First-principles data

We ran DFT-HSE06 on ordered Hf₀.₇₅Zr₀.₂₅N (No. 221) and found that its calculated VBM–CBM gap is 0.00 eV.

We ran GFN1-xTB (tight binding) on HfTi3O8 (C2/m) (+3% biaxial strain in the (100) plane) and found that its V/N is 10.0 Å³/atom.

We ran DFT-PBEsol on Cs2LiInI6 (P4/mmm) and found that its V/N is 41.0 Å³/atom.

When Mo₅HfN₆ (No. 187) is calculated with PET-MAD-S 1.6 (machine-learned potential), the K_0 is 280 GPa.

We ran CHGNet 0.3.0 (machine-learned potential) on NiWO₄ (nickel tungstate) (No. 13) ([100] axis strained uniaxially by +2.4%) and found that its E_strain is 1.958 meV atom⁻¹ and its σ (uniaxial, tension positive) is 2.348 GPa.

We ran DFT-PBEsol on ordered GaAs₀.₂₅Sb₀.₇₅ (No. 215) and found that its V/N is 27.0 Å³/atom.

We ran DFT-PBE on ordered InP₀.₂₅As₀.₇₅ (No. 35) ((100)-plane biaxial strain: +2.4%) and found that its V/N is 29.7 Å³/atom.

When AlSc₂YN₄ (No. 10) is calculated with DFT-r2SCAN, the V/N is 11.6 Å³/atom.

When HfZr2N3 (C2/m) is calculated with DFT-r2SCAN, the average DOS within approximately ±0.4 eV of the Fermi level is 0.315 states/eV per atom.

When MgLiP (No. 129) is calculated with PET-OMat-S (machine-learned potential) (remark: without LO-TO splitting), the ω_max(Γ) is 446 cm-1.

We ran DFT-PBEsol on Al₂YBN₄ (No. 6) (remark: doubtful) and found that its directional harmonic mean hole mass ⟨1/m_h*⟩⁻¹ is 1.092 m₀.

We ran SCAN on In5AlP6 (P-4m2) (at 6 GPa) and found that its directional harmonic mean hole mass ⟨1/m_h*⟩⁻¹ is 0.237 m₀.